Task: estimate the r2SCAN meta-GGA result for NaNb3O8 (space group C2/c, no. 15).
Answer: mass per unit volume 4.862 g/cm³, mean NN distance 1.909 Å, a-axis length 9.674 Å, cell parameter along the b axis 11.79 Å, lattice parameter c 5.149 Å and β angle of the conventional unit cell 91.66 °

Q: What does HSE06 hybrid DFT give for Ag2HgSiSeTe3 (space group Cm, no. 8)?
A: The mass per unit volume is 6.208 g/cm³, the mean NN distance is 2.529 Å, the a-axis length is 8.905 Å, the cell parameter along the b axis is 8.768 Å, the lattice parameter c is 7.583 Å and the β angle of the conventional unit cell is 125.0 °.

Task: estimate the r2SCAN meta-GGA result for Zr3Rh2NiGa3 (space group P-62m, no. 189).
Answer: mass per unit volume 8.381 g/cm³, mean NN distance 2.623 Å, a-axis length 7.150 Å, lattice parameter c 3.344 Å and mean bond length between the Rh site and its 9 nearest neighbours 2.739 Å

Q: What does DFT (PBEsol) give for Ba2Li3Ge (space group R-3m, no. 166)?
A: The mass per unit volume is 3.767 g/cm³, the mean NN distance is 3.214 Å, the a-axis length is 6.105 Å, the lattice parameter c is 15.08 Å and the mean bond length between the Li site and its 6 nearest neighbours is 3.058 Å.

Task: estimate the r2SCAN+rVV10 result for Pd2PtSe6 (space group R-3, no. 148).
Answer: mass per unit volume 8.066 g/cm³, mean NN distance 2.516 Å, a-axis length 6.490 Å, lattice parameter c 14.93 Å, average distance d_avg from Pd to the 6 nearest atoms 2.524 Å and average distance d_avg from Pt to the 6 nearest atoms 2.514 Å

Q: What does HSE06 hybrid DFT give for cubic MgSiO3 perovskite?
A: The mass per unit volume is 3.924 g/cm³, the mean NN distance is 1.889 Å, the a-axis length is 3.489 Å and the mean bond length between the Mg site and its 12 nearest neighbours is 2.467 Å.
As measured, MgSiO3 (pyroxene) has a density of 3.21 g/cm³ (298 K, magnesium end-member).

Task: estimate the HSE06 hybrid DFT result for La4O4BrClI2 (space group I4mm, no. 107).
Answer: mass per unit volume 5.327 g/cm³, mean NN distance 2.706 Å, a-axis length 5.793 Å, lattice parameter c 18.37 Å, average distance d_avg from Cl to the 8 nearest atoms 3.264 Å and average distance d_avg from Br to the 8 nearest atoms 3.402 Å

Q: What does DFT (PBEsol) give for Zr4Ag3In (space group P4/mmm)?
A: The mass per unit volume is 8.541 g/cm³, the mean NN distance is 3.000 Å, the a-axis length is 4.256 Å, the lattice parameter c is 8.622 Å and the mean bond length between the Ag site and its 12 nearest neighbours is 3.016 Å.

Q: What does r2SCAN meta-GGA give for YVO4 (space group P4/nbm, no. 125)?
A: The mass per unit volume is 4.829 g/cm³, the mean NN distance is 1.837 Å, the a-axis length is 5.442 Å, the lattice parameter c is 4.734 Å and the smallest separation between any vanadium atom and another atom is 1.730 Å.
Experiment gives YVO4 (I41/amd) a density of 4.22 g/cm³ (298 K).

Task: estimate the DFT (PBEsol) result for CoMnO3 (space group R3, no. 146).
Answer: mass per unit volume 6.243 g/cm³, mean NN distance 1.883 Å, a-axis length 4.765 Å, lattice parameter c 13.14 Å and mean bond length between the Mn site and its 6 nearest neighbours 1.919 Å

Q: What does r2SCAN meta-GGA give for CaAl2C2 (space group P-3m1)?
A: The mass per unit volume is 3.025 g/cm³, the mean NN distance is 2.182 Å, the a-axis length is 3.461 Å, the lattice parameter c is 6.249 Å and the mean bond length between the Ca site and its 18 nearest neighbours is 3.062 Å.

Q: What does HSE06 hybrid DFT give for In2AlGaTe3Se (space group Cm)?
A: The mass per unit volume is 5.226 g/cm³, the mean NN distance is 2.663 Å, the a-axis length is 6.622 Å, the cell parameter along the b axis is 12.68 Å, the lattice parameter c is 6.824 Å and the β angle of the conventional unit cell is 119.1 °.

Q: What does r2SCAN meta-GGA give for HfNbSn (space group Fmm2)?
A: The mass per unit volume is 10.63 g/cm³, the mean NN distance is 2.972 Å, the average distance d_avg from Nb to the 14 nearest atoms is 3.182 Å and the average distance d_avg from Hf to the 14 nearest atoms is 3.191 Å.

Q: What does r2SCAN+D3(BJ) give for Sc3Br2ClI6 (space group Cm, no. 8)?
A: The mass per unit volume is 3.557 g/cm³, the mean NN distance is 2.551 Å, the a-axis length is 13.89 Å, the cell parameter along the b axis is 13.22 Å, the lattice parameter c is 6.138 Å and the β angle of the conventional unit cell is 115.3 °.

Task: estimate the r2SCAN meta-GGA result for Mn4Rh4Bi3Sb (space group P-43m).
Answer: mass per unit volume 9.539 g/cm³, mean NN distance 2.670 Å, a-axis length 6.216 Å, average distance d_avg from Sb to the 4 nearest atoms 2.625 Å and average distance d_avg from Bi to the 4 nearest atoms 2.715 Å

Task: estimate the DFT (PBEsol) result for CsLaTe2 (space group R-3m, no. 166).
Answer: mass per unit volume 5.242 g/cm³, mean NN distance 3.358 Å, a-axis length 4.689 Å, lattice parameter c 26.30 Å and mean bond length between the Cs site and its 6 nearest neighbours 3.787 Å